DFT results

barium magnesium iridium oxide (Ba3MgIrO6) in R-3c, #167 by r2SCAN meta-GGA (remark: may be too low, without LO-TO splitting) -> highest phonon frequency ω_max 624 cm⁻¹